YPd2SiP (space group I4mm)
functional: r2SCAN meta-GGA
electronic DOS in a window of about ±0.4 eV centered on the Fermi energy: 0.356 states/eV per atom

Mn2Co2SiGe (space group P-6m2), 1 + 1 superlattice
functional: DFT-LDA
magnetocrystalline anisotropy energy (MAE, easy axis positive): -0.017 meV atom⁻¹
magnetocrystalline anisotropy constant K (K > 0 for an easy axis): -0.245 MJ/m³
mL (most magnetic element): 0.015 μB
VRH Poisson's ratio: 0.335
aggregate compressional wave velocity VP: 6.429 km s⁻¹
vt (polycrystal): 3.199 km s⁻¹